Computed values

We ran r²SCAN ΔSCF on r²SCAN+rVV10 geometries on a C atom (in CO; bonded to O, and to 3 Mo of the surface) of reacted W(CO)6 (split into C5O5W (on Mo and O) and CO (on Mo)) on Mo(110), with half a layer of O in threefold hollows (2×1) (coverage 0.89 per nm²) (remark: its lab check passed, but had no case like this; other products may be lower) and found that its C 1s BE (vs. EF, one-point calibration to experiment) is 285.12 eV. When a C atom (in CH3; bonded to 3 H, and to Si of the surface) of reacted GaMe3 (split into C2H6Ga (on O) and CH3 (on Si)) on dried amorphous SiO2, with strained, exposed Si and 1.4 free OH per nm² (coverage 0.69 per nm²) is calculated with HSE06 ΔSCF on r²SCAN+rVV10 geometries (remark: its lab check passed, but had no case like this; one small patch, and a learned potential made the glass; the surface is metastable, as it has a lower form; other products may be lower), the C 1s XPS binding energy referred to the vacuum level of the surface before adsorption and calibrated to a single measured peak is 290.33 eV. When a C atom (in C10H24MoN3; bonded to 3 H and N; one of 2 alike) of the adsorbed product of the step N-H* + Mo(NtBu)2(NMe2)2 → N-Mo(NtBu)2(NMe2)* + HNMe2 on NH₂- and NH-covered beta-phase Si₃N₄(0001) (6.0 and 6.0 per nm², respectively) (coverage 0.67 per nm²) is calculated with PBEsol ΔSCF on r²SCAN+rVV10 geometries (remark: its lab check passed, but had no case like this; the product may have lower forms), the C 1s XPS binding energy referred to the vacuum level of the surface before adsorption and calibrated to a single measured peak is 289.69 eV. We ran r²SCAN ΔSCF on r²SCAN+rVV10 geometries on a C atom (in C4H10AlO; bonded to 3 H and Al) of reacted AlMe2(OiPr) (split into C4H10AlO (on Ru) and CH3 (on Ru)) on bare (0001)-oriented ruthenium surface (coverage 0.99 per nm²) (remark: its lab check passed, but had no case like this; other products may be lower) and found that its C 1s BE (vs. EF, one-point calibration to experiment) is 283.32 eV. When a C atom (bonded to 3 H and C) of intact adsorbed EtSH on amorphous Al2O3 with 7.2 F per nm² (coverage 0.90 per nm²) is calculated with r²SCAN ΔSCF on r²SCAN+rVV10 geometries (remark: its lab check passed, but had no case like this; one small patch, and a learned potential made the glass; the surface is metastable, as it has a lower form; a bond of the surface opens), the C 1s XPS binding energy referred to the vacuum level of the surface before adsorption and calibrated to a single measured peak is 291.27 eV. We ran PBEsol ΔSCF on r²SCAN+rVV10 geometries on a C atom (bonded to H, 2 C and Ru; C-C 1.42 to 1.43 Å, C-Ru 2.13 Å; one of 2 alike) of gaseous (benzene)(1,3-cyclohexadiene)ruthenium (Ru(C6H6)(chd)) (isolated molecule) (remark: its lab check passed, but lacked some of these elements) and found that its C 1s CEBE (vs. vacuum, calibrated to one measured line) is 289.85 eV and its C 1s BE shift from C with 4 bonded H neighbors in CH₄ vapor is -0.99 eV. When a C atom (in CH3O3S; bonded to 3 H and S) of reacted MeSO3H (split into CH3O3S (on Hf) and H (on O)) on hydroxylated m-HfO₂(1̄11) with terminal and bridging OH coverages of 2.3 and 2.3 nm⁻² (coverage 0.76 per nm²) is calculated with HSE06 ΔSCF on r²SCAN+rVV10 geometries (remark: its lab check passed, but had no case like this; other products may be lower), the C 1s XPS binding energy referred to the vacuum level of the surface before adsorption and calibrated to a single measured peak is 290.75 eV. When a C atom (bonded to H and 2 C; the 2nd highest in binding energy of 3 such) of gaseous ethylbenzene (PhEt) (isolated molecule) is calculated with RPBE ΔSCF on r²SCAN+rVV10 geometries, the C 1s CEBE (vs. vacuum, calibrated to one measured line) is 289.93 eV and the C 1s BE shift from C with 4 bonded H neighbors in CH₄ vapor is -0.91 eV. When a C atom (in C4H10Ga; bonded to 2 H, C and Ga, and to W of the surface) of reacted GaEt3 (split into C4H10Ga (on W) and C2H5 (on W)) on bare (110)-oriented tungsten surface (coverage 0.88 per nm²) is calculated with RPBE ΔSCF on r²SCAN+rVV10 geometries (remark: its lab check passed, but had no case like this; other products may be lower), the C 1s BE (vs. EF, one-point calibration to experiment) is 283.68 eV. When a C atom (in C3H10AlN; bonded to 3 H and N; one of 3 alike) of reacted AlH3(NMe3) (split into C3H11AlN (on Ni and Si) and H (on Si)) on bare NiSi(010), in the setting Pnma, whose b is the shortest axis (coverage 0.89 per nm²) is calculated with r²SCAN ΔSCF on r²SCAN+rVV10 geometries (remark: its lab check passed, but had no case like this; the thin slab distorts; the surface is metastable, as it has a lower form; other products may be lower; the hole is probably overscreened in this small cell), the C 1s BE (vs. EF, one-point calibration to experiment) is 286.99 eV. We ran RPBE ΔSCF on r²SCAN+rVV10 geometries on a C atom (bonded to O and Co) of intact adsorbed CoCp(CO)2 on pristine CoSi₂(111) terminated by a complete Si–Co–Si triple layer (coverage 0.91 per nm²) (remark: its lab check passed, but had no case like this; partly dissociated, with a bond stretched by over 18%) and found that its C 1s BE (vs. EF, one-point calibration to experiment) is 286.36 eV. When a C atom (bonded to 3 H and N; one of 2 alike) of intact adsorbed SiMe3(NMe2) on hydroxylated monoclinic ZrO₂ (1̄11) facet with 4.5 μ-OH groups per nm² (coverage 0.75 per nm²) is calculated with HSE06 ΔSCF on r²SCAN+rVV10 geometries (remark: its lab check passed, but had no case like this; a bond of the surface opens), the C 1s XPS binding energy referred to the vacuum level of the surface before adsorption and calibrated to a single measured peak is 290.09 eV. When a C atom (bonded to 3 H and C; C-C 1.52 Å) of gaseous (2,4-dimethylpentadienyl)(ethylcyclopentadienyl)ruthenium (Ru(EtCp)(dmpd)) (isolated molecule) is calculated with r²SCAN ΔSCF on r²SCAN+rVV10 geometries (remark: its lab check passed, but lacked some of these elements), the C 1s CEBE (vs. vacuum, calibrated to one measured line) is 290.23 eV, the C 1s BE shift from C with 4 bonded H neighbors in CH₄ vapor is -0.61 eV, the initial-state C 1s chemical shift referenced to C bonded to 4 H atoms in the free CH₄ molecule is 0.20 eV and the final-state contribution to the C 1s core-level shift relative to C bonded to 4 H in gas-phase CH₄ is -0.81 eV. We ran HSE06 ΔSCF on r²SCAN+rVV10 geometries on a C atom (bonded to 2 H, N and C; one of 2 alike) of gaseous (diethylamino)trimethylsilane (SiMe3(NEt2)) (isolated molecule) and found that its C 1s CEBE (vs. vacuum, calibrated to one measured line) is 291.12 eV and its C 1s BE shift from C with 4 bonded H neighbors in CH₄ vapor is 0.28 eV. We ran r²SCAN ΔSCF on r²SCAN+rVV10 geometries on a C atom (bonded to H and 2 C; one of 2 alike) of intact adsorbed MgCp2 on bare TiSi₂ (001) substrate (C54 phase) (coverage 0.64 per nm²) (remark: its lab check passed, but had no case like this; the thin slab distorts; the surface is metastable, as it has a lower form; partly dissociated, with a bond stretched by over 18%) and found that its C 1s BE (vs. EF, one-point calibration to experiment) is 284.30 eV. We ran HSE06 ΔSCF on r²SCAN+rVV10 geometries on a C atom (bonded to 2 H and 2 C; one of 2 alike) of gaseous bis(ethylcyclopentadienyl)ruthenium (Ru(EtCp)2) (isolated molecule) (remark: its lab check passed, but lacked some of these elements) and found that its C 1s CEBE (vs. vacuum, calibrated to one measured line) is 290.46 eV and its C 1s BE shift from C with 4 bonded H neighbors in CH₄ vapor is -0.38 eV. When a C atom (bonded to 3 H and C; C-C 1.49 Å; the higher in binding energy of 2 such; one of 2 alike) of gaseous pentamethylcyclopentadiene (C5Me5H) (isolated molecule) is calculated with PBEsol ΔSCF on r²SCAN+rVV10 geometries, the C 1s CEBE (vs. vacuum, calibrated to one measured line) is 290.37 eV and the C 1s BE shift from C with 4 bonded H neighbors in CH₄ vapor is -0.47 eV. When a C atom (bonded to 3 H and C) of gaseous butanol (BuOH) (isolated molecule) is calculated with r²SCAN ΔSCF on r²SCAN+rVV10 geometries, the C 1s CEBE (vs. vacuum, calibrated to one measured line) is 290.43 eV, the C 1s BE shift from C with 4 bonded H neighbors in CH₄ vapor is -0.41 eV, the initial-state C 1s chemical shift referenced to C bonded to 4 H atoms in the free CH₄ molecule is 0.11 eV and the final-state contribution to the C 1s core-level shift relative to C bonded to 4 H in gas-phase CH₄ is -0.52 eV. We ran PBEsol ΔSCF on r²SCAN+rVV10 geometries on a C atom (in C2H5; bonded to 3 H and C) of reacted GaEt3 (split into C4H10Ga (on Si) and C2H5 (on Si)) on clean Si(100)-p(2×2) with buckled dimers (coverage 0.85 per nm²) (remark: its lab check passed, but had no case like this; other products may be lower) and found that its C 1s XPS binding energy referred to the vacuum level of the surface before adsorption and calibrated to a single measured peak is 289.69 eV. We ran HSE06 ΔSCF on r²SCAN+rVV10 geometries on a C atom (bonded to 3 H and Ga; one of 3 alike) of intact adsorbed GaMe3 on amorphous InGaZnO4 with 6.9 OH per nm² (coverage 0.86 per nm²) (remark: its lab check passed, but had no case like this; one small patch, and a learned potential made the glass; the surface is metastable, as it has a lower form; at best metastable, as a reacted form is lower) and found that its C 1s XPS binding energy referred to the vacuum level of the surface before adsorption and calibrated to a single measured peak is 288.29 eV. When a C atom (in CO; bonded to O, and to 3 Cu of the surface) of reacted Fe(CO)5 (split into C4FeO4 (on Cu) and CO (on Cu)) on bare (111)-oriented copper surface (coverage 1.14 per nm²) is calculated with RPBE ΔSCF on r²SCAN+rVV10 geometries (remark: its lab check passed, but had no case like this; other products may be lower), the C 1s BE (vs. EF, one-point calibration to experiment) is 285.57 eV. When a C atom (bonded to 3 H and C) of intact adsorbed BuSH on bare (111)-oriented rhodium surface (coverage 1.01 per nm²) is calculated with RPBE ΔSCF on r²SCAN+rVV10 geometries (remark: its lab check passed, but had no case like this; at best metastable, as a reacted form is lower), the C 1s BE (vs. EF, one-point calibration to experiment) is 284.38 eV.